DFT results

Q: What does PET-MAD-S 1.6 (machine-learned potential) give for Pb₇S₆Se (R-3)?
A: The Voigt–Reuss–Hill shear modulus is 26.53 GPa, the Young's modulus (Voigt–Reuss–Hill average) is 68.55 GPa, the elastic constant C11 is 89.05 GPa, the elastic constant C12 is 31.58 GPa, the elastic constant C13 is 44.42 GPa and the elastic constant C33 is 75.25 GPa.